DFT results

isolated Pt adatom on single-layer MoTe2, no chemical reaction with the support
functional: HSE06+D3(BJ)//r²SCAN+rVV10
remark: the same calculation in r2SCAN+rVV10 missed its lab check
adatom adsorption energy vs. free atom, sign chosen so that positive means bound: 3.62 eV

single Co atom adsorbed on clean InP(110), incl. any reaction with the surface
functional: DFT-PBEsol
remark: the same calculation in r2SCAN+rVV10 missed its lab check; an atom lies within the surface; it reacts with the surface, and a lower structure may well be missing
adatom adsorption energy vs. free atom, sign chosen so that positive means bound: 4.48 eV